- unsupported 3-cation-layer HfO2 (-111) slab cleaved from the monoclinic P21/c phase, relaxed in-plane lattice parameters, as-cut surface areas, clean surfaces: HSE06 on r2SCAN+rVV10 geometries (remark: not checked against measurements; the k-mesh can miss a band edge) ionisation energy I (mean of top and bottom faces) 7.61 eV, electron affinity χ (two-surface average) 2.13 eV, calculated VBM–CBM gap (counting any surface states) 5.48 eV
- atomic Cl adsorbed on bare hexagonal La2O3(0001), surface concentration 0.83E14 cm-2: r2SCAN+rVV10 shortest Cl_ads–La_surf bond distance 2.98 angstrom
- Al3Sc (Pm-3m), I migration by the interstitial mechanism, at rest I takes a site of Al and pushes that atom out: RPBE + harmonic transition-state theory on rescaled r2SCAN geometries and vibrations (remark: not checked against measurements; the small cell strains the interstitial, raising its energy; the small cell strains the saddle, raising its energy; most of the impurity would be trapped at vacancies, so a measured diffusivity would be lower) log10 diffusivity (m²/s, T = 100 °C) -23.0, log10 diffusivity (m²/s, T = 400 °C) -15.9, log10 diffusivity (m²/s, T = 800 °C) -12.5, diffusion activation energy Q (from the slope of the Arrhenius plot at 400 °C) 1.19 eV, log₁₀[D₀/(m² s⁻¹)] at 400 °C -6.9
- rs-AlN with 66.7 cation% Sc, unstressed, disorder represented by a single Sc32Al16N48 quasirandom cell: r2SCAN+rVV10 a-axis lattice parameter 4.361 angstrom
- interstitial Si atom beneath the Al3Ta(110) surface with Al termination, 1.4 Si nm⁻², minimum-energy site for 2.15 Å ≤ depth ≤ 5 Å: RPBE on rescaled rev-vdW-DF2 geometries (remark: the same calculation in rev-vdW-DF2 missed its lab check on pure metals; metastable, as a structure with a displaced host atom lies over 1 eV lower) absorption energy (Si taken from solid Si, negative if exothermic) 3.22 eV
- gas-phase dissociative electron attachment e⁻ + Ti(vinyl)4 → Ti(vinyl)3⁻ (rearranged) + C2H3: r2SCAN-D4//ωB97X-D3(BJ) (remark: not checked against measurements; a ground state's spin is unsure) thermochemical reaction threshold ΔE(0 K) 2.07 eV
- CH3CH2CH* → CH3CH2C* + H* on the Si-terminated Mo3Si(110) surface: RPBE//rev-vdW-DF2 energy barrier for the surface reaction from the adsorbed initial state 0.48 eV
- gaseous ScF: PBE0-D3(BJ) (remark: a ground state's spin is unsure) d_Sc-F (central atom-ligand bond) 1.798 angstrom, q(Sc) of the central atom, IAO 0.50 e, atoms-in-molecules (AIM) charge of the central Sc atom 0.74 e
- reactant-side complex (C6H5NH2 + Si(OCH3)(OSiH3)3 → Si(OH)(OSiH3)3 + C6H5NHCH3, gas phase), singlet; second reactant: a molecular model of a methoxy group; surface modeled: silica: ωB97M-V//ωB97X-D3(BJ) (remark: not checked against measurements) 298 K enthalpy referenced to the isolated reactants -31.4 kJ mol⁻¹
- am-InGaZnO4, O atom (bonded to 1 In and 3 Zn; 3.10 Å from the defect) at interstitial H (charge -1; as H on metal; nearest metals Zn at 1.6 Å, Zn at 1.8 Å, In at 2.7 Å, In at 2.7 Å and Zn at 3.2 Å): r2SCAN (remark: such values missed their lab check; a learned potential made the glass; usually not the lowest form at this charge; includes a lasting rearrangement of the glass) ¹⁷O quadrupolar coupling constant C_Q 1.27 MHz, EFG asymmetry parameter η 0.31
- Al (Fm-3m), under uniaxial tension along [210], all other stress components relaxed: r2SCAN transverse strain perpendicular to the loading direction and to [001] at 15% tensile strain -2.0 %, transverse strain perpendicular to the loading direction and to [001] at 17.5% tensile strain -2.1 %
- SiBr3I* decomposition to SiBr2I* + Br* on the Si termination of C49-TiSi2(021) in the a < c < b cell setting: optB88-vdW//rev-vdW-DF2 (remark: not checked against measurements; the surface itself rearranges; a bond is so stretched that an adsorbate may be little more than its pieces) ΔE_rxn (species adsorbed separately) -1.42 eV
- free-standing Hf0.5Zr0.5O2 slab (parent phase: tetragonal P42/nmc, orientation: (101), cation layers: 3), hkl for a 3.6 × 3.6 × 5.2 Å cell, Hf/Zr planes alternating, 4 × (O → 2 F) per face per 45 Å²: HSE06 on r2SCAN+rVV10 geometries (remark: not checked against measurements; the film left that phase as it relaxed, and what it became depends on the search; the phase may yet survive in DFT) surface excess energy per unit area, averaged over the top and bottom surfaces and referenced to the crystal and free HF and H2O at 0 K -0.904 J m⁻², relative energy (references: monoclinic P21/c bulk, free HF and free H2O, 0 K) -299.3 meV per cation, E_sub per substitution of 2 F for one O on the pristine slab, using HF and producing H2O (negative when energetically favoured) -1.458 eV, magnitude of the vacuum-level step across the film 0.97 eV
- Dy-doped wurtzite GaN with Dy on 33.3% of cation sites, fully relaxed, single Ga32Dy16N48 SQS, single domain: r2SCAN (remark: not checked against measurements) C11 234 GPa, C12 123 GPa, C13 115 GPa, C33 220 GPa, C44 62 GPa
- vapor-phase HCl addition to MoO2Cl2 producing MoO(OH)Cl3: PBE0-D3(BJ)//ωB97X-D3(BJ) (remark: not checked against measurements; part of the path wasn't followed, so the barrier may be higher) H(TS) − H(separated reactants) at 298 K on the singlet (S = 0) surface 51.2 kJ mol⁻¹
- unimolecular decomposition of GeBr3I(g) to GeBr2I(g) and Br(g): r2SCAN-D4//ωB97X-D3(BJ) (remark: not checked against measurements) 0 K bond dissociation energy 2.93 eV